Calculated properties

a regular Ge-Ge bond near the interface of nitrided GeO2 on Ge(001), 1.1 Å into the Ge from interface 2, total charge 0, reaction: among the atoms of Ge-Ge + NH3, a step that breaks Ge-N, Ge-Ge and N-H and forms Ge-H, Ge-H, Ge-O and Ge-N
functional: HSE
remark: one path at one site in one model; an end point may not be fully relaxed; the path dips below its start; not checked against measurements
EIS relative to neutral site + NH₃(g): 0.78 eV